formula, symmetry, functional, remark, result
AgFeCrO5, #15, r2SCAN+rVV10, -, maximum local moment m_max 3.50 μB; spontaneous magnetization 0.00 T; energetic preference for ferromagnetism over the lowest-lying alternative ordering -273 meV per magnetic atom
GdRhZn, #62, DFT (r2SCAN), -, maximum local moment m_max 7.06 μB; spontaneous magnetization 0.00 T; spin polarization ratio at the Fermi energy (absolute value) 0.0 %; energetic preference for ferromagnetism over the lowest-lying alternative ordering -2 meV per magnetic atom
μ-W6Fe7, -, DFT-PBE, -, maximum local moment m_max 1.64 μB; spontaneous magnetization 0.15 T; spin polarization ratio at the Fermi energy (absolute value) 4 %
CuPdO2, #98, DFT (r2SCAN), -, maximum local moment m_max 0.59 μB; spontaneous magnetization 0.00 T; energetic preference for ferromagnetism over the lowest-lying alternative ordering -36.2 meV per magnetic atom
Fe4NiP, #156, DFT (r2SCAN), -, maximum local moment m_max 2.95 μB; spontaneous magnetization 1.89 T; spin polarization ratio at the Fermi energy (absolute value) 48 %; energetic preference for ferromagnetism over the lowest-lying alternative ordering 26 meV per magnetic atom
CrMnP8, #1, r2SCAN+rVV10, -, maximum local moment m_max 1.15 μB; spontaneous magnetization 0.08 T; spin polarization ratio at the Fermi energy (absolute value) 100 %; energetic preference for ferromagnetism over the lowest-lying alternative ordering 19.3 meV per magnetic atom
Ti2AgCd, #123, optB86b-vdW, the magnetic order is undecided, maximum local moment m_max 0.09 μB; spontaneous magnetization 0.04 T; spin polarization ratio at the Fermi energy (absolute value) 3 %; energetic preference for ferromagnetism over the lowest-lying alternative ordering 0.0 meV per magnetic atom
Ca3MnSbF5, #129, r2SCAN+U, -, maximum local moment m_max 4.19 μB; spontaneous magnetization 0.00 T; energetic preference for ferromagnetism over the lowest-lying alternative ordering -285 meV per magnetic atom